Simulation summary

formula, case, method, remark, NQCC C_Q for Ga-71 [MHz], asymmetry parameter of the nuclear quadrupole interaction
amorphous InGaZnO4 (cooled at 3 K/ps), "Ga atom (bonded to 5 O; 3.74 Å from the defect) at interstitial H (charge -1; as H on metal; nearest metals Ga at 1.6 Å, In at 2.1 Å, Zn at 2.6 Å, Zn at 3.2 Å and Zn at 3.3 Å)", r2SCAN, such values missed their lab check; a learned potential made the glass; usually not the lowest form at this charge; includes a lasting rearrangement of the glass, 22.6, 0.38